Calculated properties

r2SCAN meta-GGA run on Au5Ag (Amm2), neutral Ag vacancy, 36-atom cell finished: average outward displacement of the defect's nearest neighbors = -0.043 Å, greatest distance moved by any host atom = 0.054 Å
r2SCAN+D3(BJ) run on HgC4N2H4Br2 (C2/m, monoclinic), neutral C on the N site (C_N), 26-atom supercell finished: average outward displacement of the defect's nearest neighbors = 0.039 Å, greatest distance moved by any host atom = 0.146 Å